We ran r2SCAN+rVV10 on amorphous Ge47Ga19Se34 (remark: a learned potential made the glass) and found that its density is 4.98 g/cm³.
We ran r2SCAN+rVV10 on non-crystalline Sn0.66In0.16Si0.12Zn0.06Ox (remark: a learned potential made the glass) and found that its density is 6.189 g/cm³, its Young's modulus is 122.844 GPa, its mean coordination of the cations is 5.598, its mean bond length is 2.050 Å and its formation energy is -1.877 eV/atom.
When non-crystalline zinc indium tin oxide (Zn0.78In0.14Sn0.08O1.15) is calculated with r2SCAN+rVV10 (remark: a learned potential made the glass), the density is 5.896 g/cm³, the Young's modulus is 99.393 GPa, the mean coordination of the cations is 4.435, the mean bond length is 2.018 Å and the formation energy is -1.597 eV/atom.
We ran r2SCAN+rVV10 on amorphous Si52Al34La14 oxynitride with 10% N (remark: a learned potential made the glass) and found that its density is 3.260 g/cm³, its Young's modulus is 90.384 GPa, its mean coordination of the cations is 4.464, its mean bond length is 1.885 Å and its formation energy is -2.949 eV/atom.